At the r2SCAN meta-GGA level, Rb2PdS2 [Cmc21] shows a D_calc of 4.148 g/cm³, an average nearest-neighbor distance of 2.762 Å, a lattice parameter a of 3.655 Å, a unit-cell parameter b of 12.13 Å, a length of lattice vector c of 12.34 Å and a mean distance between the Rb site and its first-shell neighbors of 3.678 Å.
At the r2SCAN+rVV10 level, FePTe4 [C2/m] shows a D_calc of 6.653 g/cm³, an average nearest-neighbor distance of 2.554 Å, a lattice parameter a of 12.23 Å, a unit-cell parameter b of 3.705 Å, a length of lattice vector c of 6.694 Å and an interaxial angle β in the conventional cell of 100.5 °.
At the r2SCAN meta-GGA level, In3Au3Ni4 [P2/m] shows a D_calc of 11.68 g/cm³, an average nearest-neighbor distance of 2.592 Å, a lattice parameter a of 5.235 Å, a unit-cell parameter b of 4.114 Å, a length of lattice vector c of 7.759 Å and an interaxial angle β in the conventional cell of 95.26 °.
According to r2SCAN meta-GGA, ordered Zr0.8Ti0.2Mg [P4/mmm] has a D_calc of 4.185 g/cm³, an average nearest-neighbor distance of 3.006 Å, a lattice parameter a of 3.481 Å, a length of lattice vector c of 17.49 Å and a mean distance between the Mg site and its first-shell neighbors of 3.119 Å.
According to r2SCAN meta-GGA, BaTaP2 [R-3m] has a D_calc of 7.046 g/cm³, an average nearest-neighbor distance of 2.718 Å, a lattice parameter a of 3.789 Å, a length of lattice vector c of 21.62 Å and an average Ta-site bond length (6 nearest neighbors) of 2.583 Å.
According to r2SCAN meta-GGA, ZrU2 [P6/mmm] has a D_calc of 15.30 g/cm³, an average nearest-neighbor distance of 2.873 Å, a lattice parameter a of 4.928 Å, a length of lattice vector c of 2.928 Å and an average Zr-site bond length (14 nearest neighbors) of 3.161 Å.
According to DFT (PBEsol), MoAu8 [I4/mmm] has a D_calc of 18.28 g/cm³, an average nearest-neighbor distance of 2.806 Å, a lattice parameter a of 8.949 Å, a length of lattice vector c of 3.793 Å and an average Mo-site bond length (12 nearest neighbors) of 2.848 Å.
At the HSE06 hybrid DFT level, VInSrF6 [P312] shows a D_calc of 3.505 g/cm³, an average nearest-neighbor distance of 2.104 Å, a lattice parameter a of 5.985 Å, a length of lattice vector c of 5.611 Å and an average Sr-site bond length (6 nearest neighbors) of 2.422 Å.
According to DFT (PBEsol), MgTaCo2 [Fm-3m] has a D_calc of 10.14 g/cm³, an average nearest-neighbor distance of 2.581 Å, a lattice parameter a of 5.960 Å and an average Co-site bond length (8 nearest neighbors) of 2.581 Å.
At the DFT (PBEsol) level, Cu4NbHf3 [P4/mmm] shows a D_calc of 11.55 g/cm³, an average nearest-neighbor distance of 2.730 Å, a lattice parameter a of 3.183 Å, a length of lattice vector c of 12.52 Å and an average Nb-site bond length (8 nearest neighbors) of 2.689 Å.
At the r2SCAN+rVV10 level, ordered HfS1.5Te0.5 [P3m1] shows a D_calc of 6.536 g/cm³, an average nearest-neighbor distance of 2.595 Å, a lattice parameter a of 3.704 Å, a length of lattice vector c of 12.42 Å and an average Hf-site bond length (6 nearest neighbors) of 2.625 Å.
At the rev-vdW-DF2 level, Zr2Pt2Se5Te3 [Pm] shows a D_calc of 7.587 g/cm³, an average nearest-neighbor distance of 2.621 Å, a lattice parameter a of 6.242 Å, a unit-cell parameter b of 3.826 Å, a length of lattice vector c of 12.41 Å and an interaxial angle β in the conventional cell of 94.25 °.